DFT results

Calculations on hexagonal Cu3S2 [#194] with r²SCAN, for the best-conducting or the mean polarisation yield a lowest plasmon energy (best-conducting or mean polarization) of 1.72 eV.

Calculations on tetragonal BiK2Sn [#123] with r²SCAN+rVV10, for the best-conducting or the mean polarisation yield a lowest plasmon energy (best-conducting or mean polarization) of 3.84 eV.

With r²SCAN, for the best-conducting or the mean polarisation, we obtain for hexagonal Cu2Si4Y3 [#189] (remark: above a zero of ε1 at 0.99 eV that is too damped to count) a lowest plasmon energy (best-conducting or mean polarization) of 15.53 eV.

Calculations on tetragonal Sb2TeY [#129] with r²SCAN+rVV10, for the best-conducting or the mean polarisation yield a lowest plasmon energy (best-conducting or mean polarization) of 16.25 eV.

With r²SCAN, for the best-conducting or the mean polarisation, we obtain for rhombohedral GaPd2Sr [#166] (remark: above a zero of ε1 at 6.61 eV that is too damped to count) a lowest plasmon energy (best-conducting or mean polarization) of 10.35 eV.

With r²SCAN+rVV10, for the best-conducting or the mean polarisation, we obtain for tetragonal BiHg2Li5 [#123] (remark: above a zero of ε1 at 2.71 eV that is too damped to count) a lowest plasmon energy (best-conducting or mean polarization) of 10.48 eV.

Calculations on cubic OsPt3Sc2Zr2 [#224] with r²SCAN, for the best-conducting or the mean polarisation (remark: above a zero of ε1 at 2.29 eV that is too damped to count) yield a lowest plasmon energy (best-conducting or mean polarization) of 13.09 eV.

Calculations on YMgAl [P-62m] with r²SCAN, for the best-conducting or the mean polarisation yield a lowest plasmon energy (best-conducting or mean polarization) of 12.59 eV.